Simulation summary

* baddeleyite (zirconia), La–Y complex (La(Zr)–Y(Zr)), charge -1, spin 1/2, about C1 symmetry, nucleus: O with 1 O at 2.14 Å, 3 Zr at 2.21 to 2.25 Å and 1 Y at 2.48 Å, 2.14 Å from the atom with the most spin: r²SCAN on HSE06 geometries (remark: this charge is never the stable one) quadrupole coupling eQVzz/h of ¹⁷O -5.80 MHz, net spin on the atom (in its Voronoi cell) 0.385 electrons
* InGaZnO4 (amorphous), O atom (bonded to 2 Ga and 3 Zn; to 2 Ga and 2 Zn without the defect; 3.16 Å from the defect) at an O vacancy with one H 2.7 Å away (charge -1; as H on metal; the missing O was bonded to 1 In and 3 Zn; the metals nearest to the vacant site are In at 1.4 Å, Zn at 2.2 Å, Zn at 2.4 Å, Zn at 3.0 Å and In at 3.2 Å): HSE06 on r²SCAN geometries (remark: such values missed their lab check; a learned potential made the glass; metals trap two of the electrons, and in HSE06 such forms are almost never as stable as charge +1; includes a lasting rearrangement of the glass) quadrupole coupling C_Q of ¹⁷O -2.19 MHz
* surface reaction Al(CH3)3F(ads) + MoF5(ads) → Al(CH3)2F(ads) + Mo(CH3)F5(ads) on Mo(111): harmonic transition-state theory on r²SCAN+rVV10//rev-vdW-DF2 (remark: the same calculation in rev-vdW-DF2 missed its lab check on barriers; only an estimate, as no saddle converged; further bonds break past the saddle) log10 of the forward rate constant in s⁻¹ (200 °C, per site at unit coverages) -5.6, log10 of the forward rate constant in s⁻¹ (300 °C, per site at unit coverages) -2.2, log10 of the forward rate constant in s⁻¹ (400 °C, per site at unit coverages) 0.2, log10 of the backward rate constant in s⁻¹ (300 °C, per site at unit coverages) -9.2
* SiO2 on Si(001) under 1.5% biaxial compression, Si atom (bonded to 4 O at 1.61 to 1.62 Å; bonded to the added O; 4.7 Å into the amorphous SiO2 from the interface) at interstitial O (charge -1; spin moment 1 μB; 4.1 Å into the amorphous SiO2 from the interface) in a stack: HSE06 ΔSCF (remark: atoms' shifts narrowly missed their lab check; one small model of the interface; the mean of any spin-split line; includes a wider rearrangement of the stack; atoms move off their sites; a lower structure may be missing; the frozen core made Si's shifts 12% too large in test molecules; includes this model's interface dipole; not converged with the cell's size) core-level Si 2p binding-energy shift (relative to the mean line inside the Si without the defect) 3.76 eV
* amorphous InGaZnO_x (In/Ga/Zn molar ratio 5/1/6), Zn atom (bonded to 4 O; 2.80 Å from the defect) at interstitial H (charge +1; as a hydroxyl; nearest metals Zn at 2.5 Å, Zn at 2.5 Å, Zn at 2.5 Å, Zn at 2.6 Å and Zn at 2.8 Å): HSE06 on r²SCAN geometries (remark: such values missed their lab check; a learned potential made the glass; includes a lasting rearrangement of the glass) quadrupole coupling C_Q of ⁶⁷Zn 24.7 MHz
* reaction Cu(iPr-amd)* → Cu(CH3CH(CH2)NC(CH3)NCH(CH3)CH3)* + H* on Al-terminated θ-CuAl2(001) precovered with 2.7 CH3CH(CH2)CH3 per nm², 1.83 nm² cell, iPr-amd: N,N'-diisopropylacetamidinate: optB88-vdW//rev-vdW-DF2 (remark: the same calculation in rev-vdW-DF2 missed its lab check on clean surfaces' barriers; the surface itself rearranges; counts from the reactant's rearranged layer; the search may have missed a lower arrangement of the layer) energy of the transition state relative to the gas-phase reactant -2.87 eV, energy of the transition state less that on the clean surface, both relative to the gas 0.06 eV
* gaseous RhMe(CO)2, name: dicarbonyl(methyl)rhodium: G0W0@ωB97X-D3(BJ)//ωB97X-D3(BJ) (remark: not checked against measurements) binding energy of occupied level 7 (counted from the highest, with levels of like energy grouped) 13.8 eV, binding energy of occupied level 8 (counted from the highest, with levels of like energy grouped) 15.9 eV, binding energy of occupied level 9 (counted from the highest, with levels of like energy grouped) 16.3 eV, binding energy of occupied level 10 (counted from the highest, with levels of like energy grouped) 19.1 eV, binding energy of occupied level 11 (counted from the highest, with levels of like energy grouped) 21.6 eV, binding energy of occupied level 12 (counted from the highest, with levels of like energy grouped) 35.0 eV
* MeSH adsorbed on bare monoclinic HfO2(-111), coverage 0.76 × 10¹⁴ cm⁻², molecular state: HSE06-D3//r²SCAN+rVV10 (remark: not checked against measurements; at best metastable, as a reacted form is lower in r2SCAN+rVV10) adsorption energy (negative if bound) -1.17 eV
* gallium arsenide, S–vacancy complex (S(As)–Vac(Ga)), spin magnetic moments of 2 and 1 μB in charge states 0 and -1, respectively: HSE06 (remark: the spin is unsure; from an extrapolated curve; such barriers missed their lab check, and real ones can be far lower) classical capture barrier from the configuration-coordinate curves (electron capture at charge 0) 1.62 eV, Marcus capture barrier (electron capture at charge 0) 1.58 eV, classical capture barrier from the configuration-coordinate curves (hole capture at charge -1) 0.01 eV, Marcus capture barrier (hole capture at charge -1) 0.00 eV
* P migration along the hcp Ru (11-24)[1-100] symmetric tilt GB: PBEsol (remark: the same calculation in r2SCAN missed its lab check) energy of the substitutional P above the most stable state of P there 0.32 eV, energy of the pair of substitutional P and a vacancy on Ru sites above the most stable state of P there 1.70 eV, energy of the P interstitial or interstitialcy above the most stable state of P there 0.00 eV
* gallium nitride, O–vacancy complex (O(N)–Vac(Ga)), spin magnetic moments of 2 and 1 μB in charge states 0 and -1, respectively: HSE06 (remark: the spin is unsure; such values missed their lab check) relaxation energy (charge 0, from the geometry of charge -1) 0.50 eV, Huang Rhys factor (charge 0, from the geometry of charge -1) 12, effective phonon energy (charge 0, along the 0/-1 configuration coordinate) 35 meV, relaxation energy (charge -1, from the geometry of charge 0) 0.57 eV, Huang Rhys factor (charge -1, from the geometry of charge 0) 13, effective phonon energy (charge -1, along the 0/-1 configuration coordinate) 37 meV
* (111)-oriented germanium in which every top surface atom carries one H atom, etch step (*Ge)GeH2F + H2O(g) → *GeH + GeH2F(OH)(g) (H2O breaking the last Ge-Ge back bond), in-plane cell area of 1.25 nm²: r²SCAN+rVV10 (remark: its k-points omit Γ, so the gap may be too wide) lowest unoccupied level of the slab (after the step, with any gaseous product gone, relative to vacuum) -3.20 eV
* adsorbed Pd monomer at a type-B step (triangular microfacet) on Al(111): transition-state theory on PBEsol with r²SCAN+rVV10's prefactor (remark: the same calculation in r2SCAN+rVV10 missed its lab check on barriers; the adatom is metastable, as it's lower once it enters or rearranges the surface) rate per path of hopping on the terrace (25 °C) 8.8e+10 s⁻¹
* boron nitride in F-43m, no. 216, substitutional Zn on the B site, spin magnetic moments of 2 and 1 μB in charge states +1 and 0, respectively: DD-r²SCAN (remark: from an extrapolated curve; such barriers missed their lab check, and real ones can be far lower) classical capture barrier from the configuration-coordinate curves (hole capture at charge 0) 0.01 eV
* amorphous In-Ga-Zn oxide (In:Ga:Zn = 1:4:1), O atom (bonded to 1 In and 2 Ga; 2.96 Å from the defect) at an O vacancy holding one H (charge +1; as H on metal; the missing O was bonded to 2 Ga and 1 Zn; nearest metals Ga at 1.9 Å, Ga at 1.9 Å, Zn at 2.3 Å, Zn at 3.6 Å and Zn at 3.7 Å): LAK on r²SCAN geometries (remark: such values missed their lab check; a learned potential made the glass) quadrupole coupling C_Q of ¹⁷O 5.02 MHz
* amorphous In-Ga oxide (In:Ga = 1:5), Ga atom (bonded to 4 O; 1.62 Å from the defect) at an O vacancy with one H 3.2 Å away (charge -1; as H on metal; the missing O was bonded to 3 Ga; the metals nearest to the vacant site are Ga at 1.6 Å, In at 1.8 Å, Ga at 2.1 Å, Ga at 3.1 Å and Ga at 3.4 Å): r²SCAN (remark: not checked against measurements; a learned potential made the glass; metals trap two of the electrons, and in HSE06 such forms are almost never as stable as charge +1; without the cell's charged background, about 0.2 eV higher per unit of positive charge; with the core hole its sign may differ) initial-state Ga 1s binding-energy shift (relative to its element's mean in the defect-free film) -0.08 eV, initial-state Ga 1s binding-energy shift (relative to the same atom without the defect) 0.02 eV